Computed values

Within r²SCAN+rVV10, TlLuSn2S4 [Cmmm] is found to have a calculated band gap of 0.00 eV. Within DFT-r2SCAN, Ca3Y5Ni4Si8 (calcium yttrium nickel silicide) [Pm, monoclinic] is found to have a volume of 19.2 Å³ per atom.